Calculated properties

Task: estimate the RPBE//r2SCAN+rVV10 result for the etch step (*Si)(*SiH)2SiF + HCl(g) → (*SiH)2SiClF + *SiH (HCl breaking the Si-Si back bond) on H/Si(110) at a coverage of one H on every top-layer Si atom (1.25 nm² surface cell) (remark: not checked against measurements).
Answer: reactant adsorption energy (negative if bound) -0.01 eV and energy change on forming the product from the separated reactants -0.18 eV